First-principles data

Crystal & Space group & Case & Functional & Remark & Result \\
\hline
Sc2Pd & Fd-3m & r2SCAN structure & r2SCAN with spin–orbit coupling + Boltzmann transport with a constant mean free path & the same calculation in r2SCAN missed its lab check; it has a gap, or nearly one, in some functional, so may be no metal & ordinary weak-field Hall coefficient at 295 K (negative if electron-like) 8.92 ×10⁻¹⁰ m³/C \\
wet-etch step in which aqueous F⁻ breaks the Ge-O bond of Ge(OH)₃-OSi(OH)₃ (cluster model for SiGe oxide) & - & 3 further explicit waters, etchant at 1 mol/L, associative path & B3LYP-D4/C-PCM & this method missed its lab check & Gibbs energy rise at 25 °C (between the two points that set ωB97M-V's barrier) 51.6 kJ/mol \\